{"compound": "wurtzite ZnO", "space_group": "P63mc", "system": "Ga on Zn's site next to Na on Zn's site, charge 0, C1 symmetry", "method": "HSE06 at r2SCAN's lattice", "remark": "the defect has a further local mode, which wasn't calculated", "mean separation of the defect's sodium atom from 4 neighbouring oxygen atoms [Å]": 2.183}